Formula	Case	Functional	Remark	Shift of the fourth-lowest sublevel of the split conduction band minimum upon doping [eV]	Spectral weight of the 4th-lowest sublevel of the split conduction band minimum [%]
substitutionally doped 2H-WSe2 (P63/mmc, O on Se, site fraction 6.25%, N_O = 2.0×10²¹ cm⁻³)	ordered uncharged dopants in a bulk layered crystal, r2SCAN+rVV10-optimized lattice of the undoped material, spin-orbit effects ignored	LAK on r2SCAN+rVV10 geometries	not checked against measurements	0.254	19
4H polytype of SiC (P6₃mc) with lead substituted for 6.25% of its silicon atoms (3.0×10²¹ dopants per cm³)	periodically repeated neutral dopants, h site coordinated by 4 C, r2SCAN lattice constants of the pristine host, site symmetry 3m, no SOC	HSE06 on r2SCAN geometries	not checked against measurements; another form is close in energy, and other methods may prefer it	0.486	10